1. SrPtSb (space group P$\bar{6}$m2), +1.5% (0001) biaxial strain: GGA-PBEsol strain normal to the (0001) plane -2.119 %
2. SnSi4C5 (space group P3m1), +0.8% biaxial strain in the (0001) plane: GGA-PBEsol strain normal to the (0001) plane -0.194 %